CdAlCl4 [P-1] / DFT-HSE06 / calculated band gap 3.85 eV
Am6VO12 (americium vanadium oxide) [R-3] / DFT-HSE06 / calculated band gap 0.00 eV
BaCaGdSbO6 [C2/c] / DFT-r2SCAN / calculated band gap 4.44 eV
C12H14AgF6N6P [C2/c] / DFT-HSE06 / calculated band gap 3.05 eV
Y5CuTe4 (yttrium copper telluride) [I4/m] / DFT-HSE06 / calculated band gap 0.00 eV
intermetallic Y2ScAl [P4mm] / DFT-r2SCAN / calculated band gap 0.00 eV
RbTlSrCl6 (rubidium thallium strontium chloride) [P-31c] / DFT-HSE06 / calculated band gap 3.91 eV
RbNpI4 (rubidium neptunium iodide) [P-1] / DFT-HSE06 / calculated band gap 2.73 eV
half-Heusler ScPdBi [F-43m] / DFT-HSE06 / calculated band gap 0.35 eV
Co2AsTe2 [P63/mmc] / DFT-HSE06 / calculated band gap 0.00 eV
Bi2ZnFeO6 (bismuth zinc iron oxide) [R3] / DFT-HSE06 / calculated band gap 0.98 eV
intermetallic MgIrZn [Imma] / DFT-r2SCAN / calculated band gap 0.00 eV